DFT results

DFT (r2SCAN) run on Al1 Cu4 Ni2 (R3m), (11-20)-oriented surface, 6.4 Å film finished: mean nearest-neighbour (NN) spacing = 2.410 Å, film thickness (nucleus to nucleus) = 5.731 Å, shortest interatomic contact = 2.324 Å
AM05 run on Pb3Cd5S6Te2 (Cm), Se substituting for S (site 2 of 6), 1 in 12 (remark: doubtful: it includes the strain energy of another functional's geometry) finished: substitutional energy = 0.03 eV
hybrid DFT (HSE06) run on pyrochlore Eu2Hf2O7, fluorine-on-oxygen substitution (next to 4 Eu), 1 in 28 finished: net spin magnetization integrated over the cell = 49 Bohr magnetons, largest on-site spin moment = 6.138 Bohr magnetons
mBEEF run on C4 Fe1 K2 O4 (Fddd), rhenium-on-iron substitution, 1 in 4 (remark: doubtful: it includes the strain energy of another functional's geometry) finished: substitutional energy = 1.72 eV